Computed values

When LiMn2Zn2P3 (lithium manganese zinc phosphide) (Imm2) is calculated with r2SCAN+rVV10, the magnetization M is 0.0 μ_B/atom. We ran DFT (r2SCAN) on Li2MgZrO4 (lithium magnesium zirconium oxide) (I-4m2) and found that its magnetization M is 0.0 μ_B/atom. We ran DFT (PBE) on PrCo2Ge2 (I4/mmm) (remark: 4f moments left out) and found that its magnetization M is 0.0 μ_B/atom. When hexagonal Bi2Ge2Te5 is calculated with r2SCAN+rVV10, the magnetization M is 0.0 μ_B/atom. When HgP2 (mercury phosphide) (P6_3mc) is calculated with optB86b-vdW, the magnetization M is 0.0 μ_B/atom. When KFeBr3 (potassium iron bromide) (Pnma) is calculated with r2SCAN+rVV10, the magnetization M is 0.0 μ_B/atom. We ran DFT (r2SCAN) on intermetallic GdMgPd (P-62m) and found that its magnetization M is 2.5 μ_B/atom. When CsPd2P2 (cesium palladium phosphide) (Cmcm) is calculated with DFT (PBEsol), the magnetization M is 0.0 μ_B/atom. We ran r2SCAN+U on Sr2NiRhO6 (strontium nickel rhodium oxide) (R-3) and found that its magnetization M is 0.0 μ_B/atom. When Rb2CuTaSe4 (rubidium copper tantalum selenide) (C2) is calculated with r2SCAN+rVV10, the magnetization M is 0.0 μ_B/atom. We ran DFT (r2SCAN) on stannous selenide (SnSe) (P4_12_12) and found that its magnetization M is 0.0 μ_B/atom. We ran DFT (r2SCAN) on BaFe2Se3 (Amm2) and found that its magnetization M is 0.0 μ_B/atom. When Cs4IBr3 (Im-3m) is calculated with rev-vdW-DF2, the magnetization M is 0.0 μ_B/atom. When GaPoI (R3m) is calculated with r2SCAN+rVV10, the magnetization M is 0.0 μ_B/atom. We ran DFT (r2SCAN) on strontium diazide (Sr(N3)2) (I4_1/amd) and found that its magnetization M is 0.0 μ_B/atom. We ran DFT (r2SCAN) on EuOs4Al2Si2 (europium osmium aluminum silicide) (I4/mmm) and found that its magnetization M is 0.6 μ_B/atom. When NiVReO7 (nickel vanadium rhenium oxide) (R3) is calculated with r2SCAN+U (remark: the magnetic order is undecided), the magnetization M is 0.2 μ_B/atom. When HfCoSn (P-62m) is calculated with DFT (r2SCAN), the magnetization M is 0.0 μ_B/atom. We ran r2SCAN+rVV10 on TlC6F (P3m1) and found that its magnetization M is 0.0 μ_B/atom. When RbNaPb2Se3 (rubidium sodium lead selenide) (P-1) is calculated with r2SCAN+rVV10, the magnetization M is 0.0 μ_B/atom. We ran DFT (PBE) on BeZrN2 (P3m1) and found that its magnetization M is 0.0 μ_B/atom. When KTl2GaF6 (R-3) is calculated with r2SCAN+rVV10, the magnetization M is 0.0 μ_B/atom. When RbGaH2 (rubidium gallium hydride) (Pnma) is calculated with hybrid DFT (HSE06), the magnetization M is 0.0 μ_B/atom. When MnCuBe4 (F-43m) is calculated with DFT (PBE), the magnetization M is 0.0 μ_B/atom. We ran DFT (r2SCAN) on LuAuS2 (R-3m) and found that its magnetization M is 0.0 μ_B/atom. We ran r2SCAN+rVV10 on Rb2CdGeSe4 (I-42m) and found that its magnetization M is 0.0 μ_B/atom. When Ti3Ta3Se8 (titanium tantalum selenide) (P-6) is calculated with r2SCAN+rVV10, the magnetization M is 0.0 μ_B/atom. When VMo2N3 (vanadium molybdenum nitride) (P6_3mc) is calculated with DFT (r2SCAN), the magnetization M is 0.0 μ_B/atom. When manganous oxide (MnO) (I-4m2) is calculated with r2SCAN+rVV10, the magnetization M is 0.0 μ_B/atom. We ran DFT (r2SCAN) on intermetallic Co3Zn (P6_3/mmc) and found that its magnetization M is 1.3 μ_B/atom. When HfNiAs (Pnma) is calculated with DFT (r2SCAN), the magnetization M is 0.0 μ_B/atom. When UMn4P2 (P42/mnm) is calculated with DFT (r2SCAN), the magnetization M is 0.0 μ_B/atom.